At the HSE06+BSE level, pyrite-type cadmium peroxide shows a binding energy of the lowest direct exciton of 0.732 eV and an energy of the lowest bright exciton of 2.599 eV.

According to HSE06+BSE, villiaumite (sodium fluoride) (+1.5% (111) biaxial strain) has a binding energy of the lowest direct exciton of 1.821 eV, an energy of the lowest bright exciton of 6.658 eV and a refractive index at 589 nm with excitons of 1.417. In the lab, unstrained NaF (Fm-3m) shows an exciton binding energy of 0.8 eV and a refractive index of 1.327 (298 K).

At the G0W0+BSE level, Ga$_2$S$_2$Te in No. 109 shows a binding energy of the lowest direct exciton of 0.363 eV and a refractive index at 589 nm with excitons of 2.649.

At the HSE06+BSE level, NaSrInF$_6$ in No. 149 shows a binding energy of the lowest direct exciton of 2.333 eV, an energy of the lowest bright exciton of 5.588 eV and a refractive index at 589 nm with excitons of 1.507.

At the HSE06+BSE level, r-boron monosulfide in No. 166 shows a binding energy of the lowest direct exciton of 0.328 eV, an energy of the lowest bright exciton of 3.752 eV and a refractive index at 589 nm with excitons of 2.702.

According to HSE06+BSE, BaCdBO$_3$F in No. 174 has a binding energy of the lowest direct exciton of 0.717 eV, an energy of the lowest bright exciton of 4.634 eV and a refractive index at 589 nm with excitons of 1.833.

At the G0W0+BSE level, scandium niobate in No. 30 shows a binding energy of the lowest direct exciton of 0.714 eV, an energy of the lowest bright exciton of 4.906 eV and a refractive index at 589 nm with excitons of 2.208.

According to HSE06+BSE, NaNO3 in R32 has a binding energy of the lowest direct exciton of 4.836 eV and an energy of the lowest bright exciton of 4.673 eV.

At the G0W0+BSE level, aluminum tantalate in No. 12 shows a binding energy of the lowest direct exciton of 1.197 eV, an energy of the lowest bright exciton of 5.705 eV and a refractive index at 589 nm with excitons of 1.955.

At the HSE06+BSE level, Li$_2$YO$_6$I in No. 148 (under 12 GPa) shows a binding energy of the lowest direct exciton of 1.578 eV, an energy of the lowest bright exciton of 4.713 eV and a refractive index at 589 nm with excitons of 1.949.

At the HSE06+BSE level, barium aluminum niobate in No. 225 shows a binding energy of the lowest direct exciton of 0.785 eV and a refractive index at 589 nm with excitons of 2.259.

According to HSE06+BSE, InGaP$_2$O$_8$ in No. 5 has a binding energy of the lowest direct exciton of 1.521 eV, an energy of the lowest bright exciton of 4.563 eV and a refractive index at 589 nm with excitons of 1.622.